Simulation summary

With LDA, we obtain for ZnGeHfSnO$_{6}$ in R3 (remark: doubtful: the cell and its end members may not have kept one structure) a formation energy referenced to the R3 phases of ZnGeSn$_{2}$O$_{6}$ and ZnGeHf$_{2}$O$_{6}$ of 8.881 meV/atom.